Formula	Theory	Shortest C–Ni bond length between adsorbate and surface [angstrom]	Maximum C-H bond length within the adsorbate [angstrom]	Maximum C–C bond distance in the adsorbate [angstrom]	C–O bond length in the adsorbate [angstrom]	O–H bond length in the adsorbate [angstrom]
CH2C(CH)OH adsorbed on the Ni (111) facet	rev-vdW-DF2	1.91	1.14	1.46	1.36	0.98